First-principles data

Formula; Symmetry; Functional; Result
Ge1 O10 Sc4 Si1; #119; r2SCAN; "density 3.554 g/cm^3; average distance from each atom to its closest neighbor 1.849 Å; unit-cell edge length a 5.671 Å; c 12.80 Å; average bond length from Si to its 4 closest atoms 1.644 Å; average bond length from Ge to its 4 closest atoms 1.743 Å"
Cu3 Ni1 Se8 Zn2; #44; r2SCAN; "density 6.124 g/cm^3; average distance from each atom to its closest neighbor 2.363 Å; unit-cell edge length a 7.266 Å; b-axis length 7.345 Å; c 10.28 Å; average bond length from Zn to its 4 closest atoms 2.554 Å"
Al4 As2 Cd1 P2 S1; #6; r2SCAN; "density 3.468 g/cm^3; average distance from each atom to its closest neighbor 2.389 Å; unit-cell edge length a 6.861 Å; b-axis length 3.963 Å; c 16.51 Å; conventional unit cell angle β 97.96 deg"
Cd1 Ge1 In2 Se4; #121; HSE06; "density 5.506 g/cm^3; average distance from each atom to its closest neighbor 2.659 Å; unit-cell edge length a 8.107 Å; c 6.705 Å; average bond length from In to its 10 closest atoms 3.445 Å"